crystal	symmetry	case	measured	method	remark	result
CoNiSi2	P2_1/m, no. 11	2 + 2 superlattice	-	PBEsol+SOC	-	average DOS within approximately ±0.4 eV of the Fermi level 0.414 states/eV per atom; highest spin moment of any atom 0.308 μ_B; maximum absolute site-resolved orbital moment m_orb 0.004 μ_B
Cl2HfI4Zr	C2, no. 5	1 + 1 superlattice	-	r2SCAN+D3(BJ)	-	atomic volume 35.5 A^3/atom
MgAsP	C222	2 + 2 superlattice	-	PBEsol	-	hole conductivity effective mass (directional harmonic mean) 0.273 m_e; shear modulus (VRH average) 18.67 GPa; E_Hill 49.14 GPa; νH 0.316; polycrystalline longitudinal sound velocity 4.644 km/s; speed of sound (shear waves, polycrystal) 2.409 km/s
Zr8MnNi	C2/m	1 + 1 superlattice	-	PBEsol	-	atomic volume 19.6 A^3/atom
Ca2Cl6LiNa	R3, no. 146	2 + 2 superlattice	-	r2SCAN	-	ΔHf -2.45 eV/atom
HgCdSe2	I-42d	-	-	PBEsol	-	ΔHf -0.37 eV/atom
GeLa4PTe2	Cmmm, no. 65	-	-	optB88-vdW	-	average DOS within approximately ±0.4 eV of the Fermi level 0.349 states/eV per atom
6R-S2Ta	R3m, no. 160	-	-	HSE06+D3(BJ)	-	average DOS within approximately ±0.4 eV of the Fermi level 0.397 states/eV per atom
Co4Si4TiZr	P4/mmm, no. 123	1 + 1 superlattice	-	PET-OMat-S (machine-learned potential)	-	shear modulus (VRH average) 85.08 GPa; E_Hill 219.4 GPa; νH 0.290; polycrystalline longitudinal sound velocity 6.851 km/s; speed of sound (shear waves, polycrystal) 3.729 km/s; elastic-constant Debye temperature TD 523.7 K
Ge2Hf6N	P-31m, no. 162	-	-	PET-MAD-S 1.6 (machine-learned potential)	-	elastic stiffness constant C44 56.42 GPa; maximum phonon frequency at Γ (simulation cell) 414.0 cm⁻¹; νH 0.320; polycrystalline longitudinal sound velocity 3.953 km/s; speed of sound (shear waves, polycrystal) 2.036 km/s; elastic-constant Debye temperature TD 251.8 K
AgS2Sc	I-42d, no. 122	-	-	r2SCAN	-	ΔHf -1.30 eV/atom
Se2Zr	R-3m, no. 166	-	Se2Zr (P-3m1): band gap 1.2 eV	HSE06	-	calculated E_gap 0.98 eV
TiNi2SiGe	I4mm	1 + 1 superlattice	-	HSE06	doubtful: it includes the strain energy of another functional's geometry	ΔHf -0.53 eV/atom
BiCaO4Sb	Cm, no. 8	1 + 1 superlattice	-	revM06	-	median optical excitation energy 8.992 eV
AgAuO4P2	Pm, no. 6	1 + 1 superlattice	-	LDA	doubtful: it relaxed to a cell whose proportions differ from the given one's by over 8%	ΔHf -1.32 eV/atom
Ti2AgAu	Pmm2	3 + 3 superlattice	-	LDA	doubtful: it includes the strain energy of another functional's geometry	ΔHf -0.15 eV/atom
EuHLiTe	P4/nmm, no. 129	-	-	PBEsol	-	ΔHf -1.08 eV/atom
AlGaNi2Pd2Pt2	Pmmm, no. 47	1 + 1 superlattice	-	PBEsol	-	net magnetic moment μ 0.12 μB/atom
Cl2Fe	-	free-standing 2D crystal, two layers, parallel, Cl over Cl	-	r2SCAN+rVV10	-	unit-cell parameter a 3.492 angstrom; average nearest-neighbor distance ⟨dNN⟩ 2.450 angstrom; separation of the outermost nuclei along the surface normal 9.159 angstrom; spacing d between monolayer centers in the bilayer 6.373 angstrom
CuRhZr2	Cmmm, no. 65	2 + 2 superlattice	-	PBEsol	-	density 8.514 g/cm³; average nearest-neighbor distance ⟨dNN⟩ 2.776 angstrom; unit-cell parameter a 6.588 angstrom; cell parameter along the b axis 6.631 angstrom; lattice constant c 12.46 angstrom; mean Rh–neighbor distance (13 nearest neighbors) 2.969 angstrom
CdSeSn	Cmme, no. 67	-	-	PET-OMat-S (machine-learned potential)	-	atomic volume 27.6 A^3/atom
Zr2PtCo3Si2Ge2	Pmm2	1 + 1 superlattice	-	MS0	doubtful: it includes the strain energy of another functional's geometry	ΔHf -0.70 eV/atom
Nb2Co4AlGa	P4/nmm	2 + 2 superlattice	-	PBEsol	-	ΔHf -0.40 eV/atom
AuNiPdSn2	P3m1, no. 156	-	-	PBEsol	-	ΔHf -0.29 eV/atom